[r2SCAN meta-GGA] cesium bismuth niobium oxide (CsBiNb2O7) (space group #26), fluorine replacing oxygen (site 4 of 4), 1/28 substitution (remark: doubtful: the moment doesn't fit the electron count, so bands are partly filled on this k-mesh): net spin magnetization integrated over the cell = 0.556 μB, largest local magnetic moment (spin contribution) = 0.058 μB